Task: estimate the PBEsol+DMFT at 600 K, paramagnetic result for Sr2FeO4 in Cmce, orthorhombic (double counting: following, kelvin: 600).
Answer: charge gap of the paramagnetic DMFT solution 0.0 eV, largest PM-state long-lived site magnetic moment along one axis calculated with DMFT 3.8 μB and largest DMFT instantaneous on-site magnetic moment (z component) 3.93 μB

Task: estimate the r2SCANh result for Ba3PbO5 in P4/mmm, tetragonal.
Answer: enthalpy of formation -2.3 eV atom⁻¹

Task: estimate the r2SCAN+U+rVV10 result for VCl3 in R-3c.
Answer: maximum atomic magnetic moment μ_max 1.79 μB, magnetization 0.28 T and energetic preference for ferromagnetism over the lowest-lying alternative ordering 9.9 meV per magnetic atom

When TlOF (cubic, I213) is measured, the density is 9.9 g/cm³.
Task: estimate the r²SCAN result for TlOF in Pca2_1, orthorhombic.
Answer: crystallographic density Dx 9.50 g/cm^3 and E_coh per atom 3.28 eV atom⁻¹

Task: estimate the r²SCAN result for YbFeB4 in Cmmm, orthorhombic.
Answer: K0 192 GPa

Task: estimate the r2SCAN+rVV10 result for Hg2GeF6 in C2/m, monoclinic.
Answer: V/N 15 Å³/atom

Q: What does r²SCAN give for Pb2HgWO6 in C2, monoclinic?
A: The magnetic moment per atom is 0.0 Bohr magnetons per atom.

Task: estimate the HSE06 result for FrBaF3 in Pnma, orthorhombic.
Answer: theoretical lowest direct bandgap 7.28 eV, theoretical energy gap including spin-orbit interaction 7.12 eV, crystallographic density Dx 5.41 g/cm^3 and energy above the convex hull of competing phases 31 meV per atom